Calculated properties

formula & space group & case & functional & remark & result \\
\hline
HfO$_{2}$ & Pca2$_{1}$ & migration of the tantalum interstitial, polar orthorhombic, 2+ charge state, unpaired electrons: 1 & DFT (r2SCAN) & r2SCAN's barrier changed by +0.33 eV from the smaller supercell to the larger, so it may not be converged in the cell's size & [0 0 1] migration barrier 2.31 eV; upper-bound migration barrier for 2D percolation within the (0 1 0) plane 2.40 eV \\
LaMg$_{2}$Ni$_{2}$ (001) & C2/m & Mg termination above Ni & DFT (r2SCAN) & - & work function Φ 3.1 eV \\
Rb$_{2}$(OH)Br & P2$_{1}$/m & excess electron self-trapped as a small polaron & r²SCAN+rVV10 & no self-trapped carrier was found & stabilisation energy of the self-trapped state 0.00 eV \\
HfS$_{3}$ (10-1) & P2$_{1}$/m & half a layer of S termination above Hf, half a layer of S and S, from the bulk band edges & r²SCAN+rVV10 & - & valence band maximum below the vacuum level 5.9 eV \\
Na$_{2}$LuMoO$_{4}$(PO$_{4}$) & Ibca & antisite sodium on the lutetium sublattice & r²SCAN with HSE06 band edges & further charges may be stable & N$_{unpaired}$ (q = -1) 1; N$_{unpaired}$ (q = -2) 0.00 \\
Mg$_{2}$HgZnS$_{4}$ (102) & I-42m & Mg$_{2}$HgZnS$_{4}$ termination above Mg$_{2}$HgZnS$_{4}$, from the bulk band edges & DFT (r2SCAN) & - & electron affinity 4.3 eV \\
MgHgSi$_{2}$P$_{4}$ & I-4 & hydrogen in an interstitial position & r²SCAN with HSE06 band edges & - & (+/−) CTL above the VBM 1.54 eV; (+/−) CTL below the CBM 0.66 eV \\
Ba$_{3}$Ir(CN)$_{3}$ & P6$_{3}$/m & sulfur atom occupying a nitrogen lattice site, growth conditions most conducive to defect formation & r²SCAN with HSE06 band edges & - & formation energy E$_{f}$ of the defect with charge +1 for a Fermi level at the top of the valence band 2.96 eV; formation energy E$_{f}$ of the defect with charge -1 for a Fermi level at the top of the valence band 4.15 eV \\